Calculated properties

Within MS0, a neutral Al vacancy (4-fold site) in Mg2InAl3O8 (C2/m) (28-atom cell, from the pure elements) (remark: doubtful: it includes the strain energy of another functional's geometry) is found to have a formation energy E_f of 11.7 eV.

A neutral Ca-site vacancy in monoclinic CaMoSiO₅ (C2/c) (simulation box of 32 atoms) was studied in HSE03, where its computed max. energy gap near EF equals 1.834 eV, its computed E_LUMO − E_HOMO equals 0.363 eV and its max. atomic spin moment ms equals 0.966 μB.

Within r2SCAN, La replacing Y in monoclinic YVOSe₂ (C2/m) (substituted fraction x = 1/6) is found to have a density of electronic states g(E) within roughly 0.4 eV on either side of the Fermi level of 0.238 states/eV per atom, a spin polarization near the Fermi level of 90.79 %, a net μ_spin per cell of 12.05 μB and a max. atomic spin moment ms of 1.952 μB.

a tetragonal Ti₃TaCoAl₅(110) slab (P4mm) (slab thickness = 7.9 Å) was studied in r2SCAN+rVV10 (remark: doubtful: it includes the strain energy of another functional's geometry), where its E_surf equals 2.1 J/m2.

Within HISS, the (100) surface of alpha-V2O5 (Pmmn) (8.8 Å film) is found to have a valence band maximum below the vacuum level of 9.0 eV.

Within HSE06, a neutral Te-site vacancy (site 2 of 4) in monoclinic MgCd₂SeTe₂ (Cm) (simulation box of 36 atoms) is found to have an average outward breathing displacement of the defect's nearest neighbours of -0.343 Å and a largest displacement magnitude among host-lattice atoms of 0.765 Å.

β-TeI (C2/m) was studied in HSE06+D3(BJ), where its computed max. energy gap near EF equals 1.349 eV and its computed E_LUMO − E_HOMO equals 1.349 eV. In the lab, TeI (C2/m) shows a band gap of 0.78 eV (β, single crystal, thermal gap from conductivity, electrical conductivity vs temperature).

hexagonal TaPd₃ (P6₃/mmc) was studied in LDA (VWN), where its density of electronic states g(E) within roughly 0.4 eV on either side of the Fermi level equals 0.463 states/eV per atom.

In replacing Pb in a sheet of CaPb₂O₂Cl₂ (substituted fraction x = 1/10) was studied in HSE06 (remark: doubtful), where its valence band maximum below the vacuum level equals 5.7 eV.

Within N12, tetragonal La₂Zr₂O₅Te₂ (I4/mmm) is found to have a me* of 0.89 m₀.

Sb replacing Se (site 1 of 4) in trigonal Cd₃Zn₅S₄Se₄ (P3m1) (substituted fraction x = 1/12) was studied in HSE06, where its computed max. energy gap near EF equals 1.079 eV and its computed E_LUMO − E_HOMO equals 0.000 eV.

an orthorhombic GaVO₄(110) slab (Cmcm) (slab thickness = 9.2 Å) was studied in vdW-DF-C09 (remark: doubtful: it includes the strain energy of another functional's geometry), where its E_surf equals 2.3 J/m2.

Within PET-OMat-S (machine-learned potential), Pb replacing Sr in infinite-layer SrCuO₂ (P4/mmm) (substituted fraction x = 1/8) is found to have a substitution energy E_sub of 4.0 eV.

Within r2SCAN, the (100) surface of Y8Al (I4/mmm) (10.4 Å film) is found to have a computed energy gap of 0.0 eV.

a tetragonal LaTi₂Rh₂(100) slab (I4/mmm) (slab thickness = 8.5 Å) was studied in AM05, where its work function equals 3.0 eV.

a rhombohedral Ru₅Ni(101̄0) slab (R32) (slab thickness = 8.0 Å) was studied in r2SCAN, where its E_surf equals 3.4 J/m2.

NbRuGe (P-6m2) was studied in PBEsol, where its lowest zone-center optical phonon frequency (negative if imaginary) equals 116.3 1/cm.

A neutral Si interstitial in Sr2Zn3Al4Si (P-4m2) (30-atom cell) was studied in PBEsol, where its density of electronic states g(E) within roughly 0.4 eV on either side of the Fermi level equals 0.328 states/eV per atom.

Within r2SCAN, monoclinic Ru₂Ni₆Si₃Ge (Pm) is found to have a density ρ of 8.429 g cm⁻³, a mean nearest-neighbour distance of 2.299 Å, a cell parameter a of 5.576 Å, a unit-cell edge length b of 3.613 Å, a unit-cell edge length c of 6.955 Å and a β (conventional cell) of 90.10 °.

a tetragonal Nb₄Mo(110) slab (I4/m) (slab thickness = 10.3 Å) was studied in HSE12 (remark: doubtful: it includes the strain energy of another functional's geometry), where its E_surf equals 2.6 J/m2.

Within LDA, trigonal Cs₂AgCoCl₆ (P3̄m1) (remark: doubtful: it includes the strain energy of another functional's geometry) is found to have a formation energy from the elements of -1.3 eV/atom.

Within HSE06+D3, monoclinic In₃Ga₃S₂Te₄ (Cm) is found to have a computed lowest direct band-gap energy E_dir of 1.560 eV.

Ge replacing Pb in triclinic K₂PbSeTe (P1̄) (substituted fraction x = 1/6) was studied in BEEF-vdW, where its computed max. energy gap near EF equals 1.081 eV and its computed E_LUMO − E_HOMO equals 1.081 eV.

Within HSE06, a 2D sheet of monoclinic LiCrBr₄ (P2/m) (3L) is found to have a me* of 0.95 m₀.